Computed values

Q: What does SevenNet-0 (machine-learned potential) give for Nb3O8Ru (space group R-3, #148)?
A: The formation energy per atom is -2.05 eV atom⁻¹.

Q: What does DFT-PBEsol give for ordered InTe0.25Se0.25S0.5 (space group Pm, #6)?
A: The formation energy per atom is -0.42 eV atom⁻¹.

Q: What does PET-OMat-S (machine-learned potential) give for Co3Cu5Ru2 (space group P-6m2, #187)?
A: The formation energy per atom is 0.10 eV atom⁻¹.

Q: What does DFT (LDA) give for Cr2P2Sb (space group P6_3/mmc, #194) (remark: doubtful: it includes the strain energy of another functional's geometry)?
A: The formation energy per atom is 0.02 eV atom⁻¹.

Q: What does DFT (LDA) give for AlC2MoTi2 (space group P6_3mc, #186) (remark: doubtful: it includes the strain energy of another functional's geometry)?
A: The formation energy per atom is -0.70 eV atom⁻¹.

Task: estimate the DFT (LDA) result for CrS2 (space group Fd-3m) (started as Fd-3m).
Answer: formation energy per atom -0.73 eV atom⁻¹

Task: estimate the WC result for In5P2As2Sb (space group Imm2) (remark: doubtful: it includes the strain energy of another functional's geometry).
Answer: formation energy per atom -0.15 eV atom⁻¹

Q: What does DFT-r2SCAN give for Hg2Sb2Te5 (space group P3m1, #156) (P3m1 chemical order, 29% hetero-pairs) (remark: doubtful: it includes the strain energy of another functional's geometry)?
A: The formation energy per atom is -0.05 eV atom⁻¹.

Task: estimate the DFT-r2SCAN result for Hf2N2O (space group C2/c, #15).
Answer: formation energy per atom -2.52 eV atom⁻¹

Q: What does r2SCAN+D3(BJ) give for a two-dimensional crystal of ordered Mg0.5Zn0.5Cl2 (remark: doubtful: it includes the strain energy of another functional's geometry)?
A: The formation energy per atom is -1.74 eV atom⁻¹.

Q: What does DFT-PBE give for La2O3 (space group P6/mmm, #191) (P321 starting geometry) (remark: doubtful: it includes the strain energy of another functional's geometry)?
A: The formation energy per atom is -3.17 eV atom⁻¹.
Experiment gives La2O3 (trigonal, P-3m1) a formation enthalpy of -1793 kJ/mol, or -3.717 eV/atom.

Q: What does SCAN give for H2SSi (space group P4/mmm, #123)?
A: The formation energy per atom is 0.15 eV atom⁻¹.

Task: estimate the DFT-PBEsol result for HfO2 (space group P42/nmc).
Answer: formation energy per atom -3.64 eV atom⁻¹
Measurements on HfO2 (phase not stated) find a formation enthalpy of -1146 kJ/mol.

Q: What does PW91 give for ordered Co2Si0.5Ge0.5 (space group P-6m2, #187) (remark: doubtful: it includes the strain energy of another functional's geometry)?
A: The formation energy per atom is -0.19 eV atom⁻¹.

Q: What does PET-OMat-S+D3(BJ) (machine-learned potential) give for ordered Ge0.5Si2.5N4 (space group Pm, #6)?
A: The formation energy per atom is -1.09 eV atom⁻¹.

Q: What does DFT-r2SCAN give for Al4As4CdS (space group R3m, #160)?
A: The formation energy per atom is -0.68 eV atom⁻¹.

Q: What does DFT-r2SCAN give for AuIn2Sb (space group F-43m, #216)?
A: The formation energy per atom is 0.10 eV atom⁻¹.

Task: estimate the DFT-PBEsol result for CdMg3O6Zn2 (space group Cm, #8).
Answer: formation energy per atom -2.01 eV atom⁻¹

Task: estimate the DFT-PBE result for cubic BaTiO3 (space group Pm-3m) (remark: doubtful: it includes the strain energy of another functional's geometry).
Answer: formation energy per atom -3.09 eV atom⁻¹
Experiment gives BaTiO3 (P4mm) a formation enthalpy of -394.8 kcal/mol.

Q: What does DFT-PBEsol give for FeTa2O6 (space group P42/mnm) (spins ferromagnetic)?
A: The formation energy per atom is -2.44 eV atom⁻¹.

Task: estimate the DFT (LDA) result for GeSiCSn (space group R3m).
Answer: formation energy per atom 0.46 eV atom⁻¹

Task: estimate the DFT-PBE result for CN4Nb3V2 (space group Immm, #71).
Answer: formation energy per atom -1.07 eV atom⁻¹

Q: What does PET-OMat-S (machine-learned potential) give for Co2NiRuSi8 (space group R3m, #160)?
A: The formation energy per atom is -0.39 eV atom⁻¹.

Q: What does DFT-PBEsol give for B4FeMnW4 (space group P4/m, #83)?
A: The formation energy per atom is -0.45 eV atom⁻¹.